Calculated properties

Crystal, Space group, Case, Functional, Formation energy from the elements [eV atom⁻¹], experiment
Os5PdRe4, Amm2, -, r2SCAN meta-GGA, -0.05, -
AgInTe4Tl4, I222, -, r2SCAN+rVV10, -0.30, -
ClF2Mo, Imma, -, r2SCAN meta-GGA, -2.07, -
AuLaS2, P2_1/c, -, r2SCAN meta-GGA, -1.59, -
As2BeCa, P2_1/m, -, r2SCAN meta-GGA, -0.79, -
Cl4HgLa2O2, P-4m2, -, r2SCAN meta-GGA, -2.55, -
La3Sn4, Cmcm, -, DFT (PBE), -0.76, -
SrBr2 (strontium dibromide), Pnma, -, r2SCAN+rVV10, -2.36, "SrBr2 (P4/n): formation enthalpy = -717.6 kJ/mol, or -2.479 eV/atom (298 K)"
FeTiO3 (iron titanium trioxide), R-3, no spin, r2SCAN+U, -2.28, "FeTiO3 (ilmenite, R-3): formation enthalpy = -1231.2 kJ/mol (298.15 K)"
Co2Mn2N, P4/mmm, -, r2SCAN meta-GGA, -0.16, -
orthorhombic LaInO3, Pnma, -, r2SCAN meta-GGA, -2.80, -
MgMnTe2, I-42d, -, DFT (PBE), -0.49, -
Ba2O8Pt3, R-3m, -, DFT (PBE), -1.27, -
Bi3Ni2O9Ta, P-3m1, -, r2SCAN+U, -1.60, -
EuLiOs4P4, P4/mmm, -, r2SCAN meta-GGA, -0.63, -
CoB (cobalt monoboride), Cmcm, no spin, DFT (PBE), -0.38, -